DFT results

[r²SCAN] Hf4PdC2 [Cmcm]: average net Bader charge per Hf atom = 1.64 e, average net Bader charge per Pd atom = -2.11 e, average net Bader charge per C atom = -2.23 e
[r²SCAN] TaVNi [Amm2]: average net Bader charge per Ta atom = 0.59 e, average net Bader charge per V atom = 0.35 e, average net Bader charge per Ni atom = -0.95 e
[r²SCAN] Gd2CF2 [P-3m1]: average net Bader charge per Gd atom = 1.92 e, average net Bader charge per C atom = -2.16 e, average net Bader charge per F atom = -0.84 e
[r²SCAN] BaU2S5 [P21/c]: average net Bader charge per Ba atom = 1.48 e, average net Bader charge per U atom = 2.14 e, average net Bader charge per S atom = -1.15 e
[r²SCAN] YRh2Sn4 [Pnma]: average net Bader charge per Y atom = 1.62 e, average net Bader charge per Rh atom = -1.10 e, average net Bader charge per Sn atom = 0.14 e
[r²SCAN] La2MgNbO6 [P21/c]: average net Bader charge per La atom = 2.11 e, average net Bader charge per Mg atom = 1.76 e, average net Bader charge per Nb atom = 2.47 e, average net Bader charge per O atom = -1.41 e
[r²SCAN] LaNiAs [I41md]: average net Bader charge per La atom = 1.54 e, average net Bader charge per Ni atom = -0.40 e, average net Bader charge per As atom = -1.14 e
[r²SCAN] Cu4MnS4 [I-42m]: average net Bader charge per Cu atom = 0.57 e, average net Bader charge per Mn atom = 1.10 e, average net Bader charge per S atom = -0.85 e